DFT results

formula	method	remark	rate per path of hopping in the easiest direction (25 °C) [s⁻¹]	rate per path of hopping in the easiest direction (100 °C) [s⁻¹]	rate per path of hopping in the easiest direction (250 °C) [s⁻¹]	rate per path of hopping in the easiest direction (400 °C) [s⁻¹]
a single Co adatom on Ir(111) under 1.5% of biaxial tension	transition-state theory on RPBE with r2SCAN+rVV10's prefactor	not checked against measurements	1.2e+08	8.7e+08	8.6e+09	3e+10
single Pb atom adsorbed on Ru(0001) with a monolayer of H in the fcc hollow sites	transition-state theory on RPBE	the same calculation in r2SCAN+rVV10 missed its lab check on barriers; the prefactor is assumed, and may be tenfold off; only a scale, as the barrier is under 3 kT	9.6e+11	1.7e+12	3.8e+12	6.1e+12
a single Ti adatom on graphene under 1.5% of biaxial tension	transition-state theory on r2SCAN+rVV10	this method missed its lab check on barriers; the prefactor is assumed, and may be tenfold off	2.3e+06	5.6e+07	2.3e+09	2e+10
a single Ge adatom on Pd(111)	transition-state theory on r2SCAN+rVV10 with PBEsol's prefactor	this method missed its lab check on barriers; the slab's magnetism may be an artefact	4.8e+08	2.8e+09	2e+10	6e+10